Simulation summary

crystal	space group	system	theory	result
BaLaAu4	I-4m2	Zn substituting for Au (site 1 of 2), 1 in 20	r2SCAN	density of electronic states g(E) within roughly 0.4 eV on either side of the Fermi level 0.507 states/eV per atom
U₄ReOsAl₆	P3̄m1	-	r2SCAN	density of electronic states g(E) within roughly 0.4 eV on either side of the Fermi level 0.819 states/eV per atom; spin polarization around the Fermi energy 59.12 %; largest on-site spin moment 2.505 μ_B